First-principles data

At the r2SCAN level, Ga$_3$La$_2$Rh$_4$Zn in P$\bar{4}$m2, no. 115 shows a bare intraband plasma frequency ħω_p of 3.40 eV, a lowest unscreened intraband plasma energy over electric-field directions of 2.68 eV, a lowest plasmon energy of 13.12 eV, a solar absorptance at zero transmittance of 40 %, a T$_{lum}$ (film thickness 10 nm) of 21 % and a width of the hyperbolic region of 0.00 eV.

At the r2SCAN level, Cu$_2$RuSc$_4$Zn in R$\bar{3}$m, no. 166 shows a bare intraband plasma frequency ħω_p of 4.21 eV, a lowest unscreened intraband plasma energy over electric-field directions of 4.09 eV, a lowest plasmon energy of 13.18 eV, a solar absorptance at zero transmittance of 43 %, a T$_{lum}$ (film thickness 10 nm) of 32 % and a width of the hyperbolic region of 0.00 eV.

According to r2SCAN, Sc3PdAl3Ge2 in P-62m has a bare intraband plasma frequency ħω_p of 3.05 eV, a lowest unscreened intraband plasma energy over electric-field directions of 2.53 eV, a lowest plasmon energy of 15.91 eV, a solar absorptance at zero transmittance of 48 %, a T$_{lum}$ (film thickness 10 nm) of 20 % and a width of the hyperbolic region of 0.00 eV.

According to r2SCAN, TbAu2Si2 in I4/mmm has a bare intraband plasma frequency ħω_p of 5.08 eV, a lowest plasmon energy of 15.40 eV, an interband threshold energy E$_{ib}$ of 0.30 eV, a solar absorptance at zero transmittance of 45 %, a T$_{lum}$ (film thickness 10 nm) of 25 % and a width of the hyperbolic region of 0.00 eV.